Simulation summary

HfSiO4 (I41/amd), -1% biaxial strain in the (100) plane
functional: HSE06+BSE
lowest dipole-allowed exciton energy: 6.598 eV
real part of the complex refractive index at 589 nm with excitonic effects: 2.016

YInSe2 (R3m)
functional: BEEF-vdW
computed Eg (direct): 1.903 eV

RbNaCdTe2 (I-4m2)
functional: PET-MAD-S 1.6+D3(BJ) (machine-learned potential)
formation energy from the elements: -1.00 eV/atom

Cd2SnSiN4 (I-4)
functional: DFT-r2SCAN
electron effective mass: 0.16 mₑ

L-Mg2NF
functional: DFT (LDA)
computed band gap: 2.26 eV

ZrPt2Se6 (P-3m1), at 8 GPa
functional: r2SCAN+D3(BJ)
lattice constant a: 3.669 angstrom
lattice parameter c: 15.19 angstrom
ρ_calc: 8.956 g cm⁻³
average nearest-neighbor distance: 2.535 angstrom
⟨dNN⟩ (Zr site, 6-fold coordination): 2.651 angstrom

PdSe2 (P2_1/c), ε_biax = -2% in the (001) plane
functional: r2SCAN+rVV10
minimum optical phonon frequency ω_min at the Γ point (imaginary modes negative): 80.54 1/cm

HfTiC2 (P4/mmm)
functional: DFT (LDA)
density of states within about 0.2 eV of the Fermi energy: 0.150 states/eV per atom